Q: What does RPBE//r2SCAN+rVV10 give for the reaction Hf(HCOO)4* → Hf(HCOO)4(g) at the added Hf atom (originally bonded to 6 F) on HfF4(100) with one added HfF4 unit (1.52 nm² cell) (remark: not checked against measurements)?
A: The ΔE_des of the etch product is 0.14 eV.

Task: estimate the rev-vdW-DF2//r2SCAN+rVV10 result for the reaction Zn(PMe3)* + 2 F* → ZnF2(PMe3)(g) at the added Zn atom (originally bonded to 5 F) on ZnF2(110) with an extra ZnF2 formula unit (periodic surface cell, 1.65 nm² in area) (remark: not checked against measurements; a state may be metastable).
Answer: ΔE_des of the etch product 2.75 eV

Q: What does ωB97M-V//r2SCAN+rVV10 give for the reaction Sr(NMe2)* + F* → Sr vacancy + SrF(NMe2)(g) at a top Sr atom (originally bonded to 7 F) on SrF2(111) facet (periodic surface cell, 1.29 nm² in area) (remark: not checked against measurements)?
A: The ΔE_des of the etch product is 6.36 eV.

Q: What does RPBE//r2SCAN+rVV10 give for the reaction Al(OiPr)* + 2 F* → Al vacancy + AlF2(OiPr)(g) at a top Al atom (originally bonded to 5 F) on α-AlF3(01-12), five-coordinated site (periodic surface cell, 1.92 nm² in area) (remark: not checked against measurements)?
A: The ΔE_des of the etch product is 3.00 eV.

Q: What does rev-vdW-DF2//r2SCAN+rVV10 give for the reaction Zr(dmae)3* + F* → ZrF(dmae)3(g) (dmae = 2-dimethylaminoethoxide) at the added Zr atom (originally bonded to 6 F) on β-ZrF4(100) with one added ZrF4 unit (1.54 nm² cell) (remark: not checked against measurements)?
A: The ΔE_des of the etch product is 3.04 eV.

Q: What does HSE06-D3(BJ)//r2SCAN+rVV10 give for the reaction Fe(CH3)* + 2 F* → Fe vacancy + FeF2(CH3)(g) at a top Fe atom (originally bonded to 5 F) on five-coordinate site of FeF3(01-12) (periodic surface cell, 1.33 nm² in area) (remark: not checked against measurements; its electronic state is in doubt)?
A: The ΔE_des of the etch product is 3.97 eV.

Task: estimate the HSE06-D3(BJ)//r2SCAN+rVV10 result for the reaction Hf(OCH3)2* + 2 F* → Hf vacancy + HfF2(OCH3)2(g) at a top Hf atom (originally bonded to 6 F; already out on the surface, 6.3 Å from its lattice site) on fluorinated monoclinic HfO2(-111), with 18.3 F per nm² (in a rebuilt form of the surface, 1.31 nm² cell) (remark: not checked against measurements; includes a rearrangement of the surface; the surface has many rebuilt forms, and lower ones may exist; the surface is metastable, as it has a lower form).
Answer: ΔE_des of the etch product 2.96 eV

Task: estimate the HSE06-D3(BJ)//r2SCAN+rVV10 result for the reaction Al(NH2)3* → Al vacancy + Al(NH2)3(g) at a top Al atom (originally bonded to 3 O and 3 F) on fluorinated α-Al2O3(0001) with 15.3×10¹⁴ F/cm² (periodic surface cell, 1.37 nm² in area) (remark: not checked against measurements).
Answer: ΔE_des of the etch product 5.16 eV

Task: estimate the ωB97M-V//r2SCAN+rVV10 result for the reaction Co(dmae)* + Cl* → Co vacancy + CoCl(dmae)(g) (dmae = 2-dimethylaminoethoxide) at a top Co atom (originally bonded to 5 Cl) on CoCl2(10-14) (1.49 nm² cell) (remark: not checked against measurements; its electronic state is in doubt).
Answer: ΔE_des of the etch product 3.76 eV

Q: What does RPBE//r2SCAN+rVV10 give for the reaction Ti(SCH3)4* + 4 H* (on O) → Ti vacancy holding 4 H + Ti(SCH3)4(g) at a top Ti atom (originally bonded to 5 O) on bare rutile-phase TiO2(110) slab (periodic surface cell, 1.15 nm² in area) (remark: not checked against measurements; a state may be metastable; sensitive to the slab's thickness)?
A: The ΔE_des of the etch product is 0.10 eV.

Task: estimate the r2SCAN+rVV10 result for the reaction Mn(CH3CN)* + 2 Cl* → Mn vacancy + MnCl2(CH3CN)(g) at a top Mn atom (originally bonded to 5 Cl) on MnCl2(10-14) facet (periodic surface cell, 1.58 nm² in area) (remark: not checked against measurements).
Answer: ΔE_des of the etch product 2.80 eV